Simulation summary

Calculations on ordered Sc0.5In0.5N in R-3m (biaxial ε∥ = +1.2%, (10-10) plane) with PBEsol yield a strain normal to the (10-10) plane of -0.695 %.